Computed values

PBEsol ΔSCF on r²SCAN+rVV10 geometries run on hydroxylated monoclinic HfO2(-111), with 2.3 terminal OH and 2.3 bridging OH per nm², surface Hf atom (bonded to 6 O, and to O of the adsorbate; 1.9 Å below the adsorbate-free surface's top heavy atom; one of 2 alike) beside the adsorbed product of the step Mo(CO)6 → Mo(CO)5* + CO, coverage 0.76 per nm² (remark: its lab check passed, but had no case like this; the product may have lower forms; less sure for a transition metal in a compound) finished: Hf 4f7/2 relative binding energy (substrate line set to zero) = 0.16 eV
r²SCAN ΔSCF on r²SCAN+rVV10 geometries run on α-cristobalite SiO2(101) surface with 4.9 single silanol groups per nm², Hf atom (in C6H18HfMgN3O; bonded to O and 3 N) of the adsorbed product of the step Mg-O-H* + Hf(NMe2)4 → Mg-O-Hf(NMe2)3* + HNMe2 (earlier: MgCp2 binds at O-H and loses Cp as CpH, then H2O replaces the grafted group's Cp with OH, releasing CpH), adsorption density 0.61 nm⁻² (remark: not checked against measurements; the product may have lower forms; less sure for a transition metal in a compound) finished: ΔEb(Hf 4f7/2) with respect to Hf with 4 N nearest neighbors in gaseous Hf[N(CH3)2]4 = 0.70 eV, initial-state part of the Hf 4f7/2 shift (relative to Hf bonded to 4 N in gaseous Hf(NMe2)4) = 1.02 eV, final-state (screening) part of the Hf 4f7/2 shift (relative to Hf bonded to 4 N in gaseous Hf(NMe2)4) = -0.32 eV